SnZr3 (Fm-3m), uniaxial ε_[111] = +4.5%, ε⊥ = 0 by PBE → density of states within about 0.2 eV of the Fermi level 1.532 states/eV per atom, mean Fermi velocity 2.067 10⁵ m/s, energy relative to the unstrained cell 20.61 meV/atom, uniaxial stress, positive in tension 6.101 GPa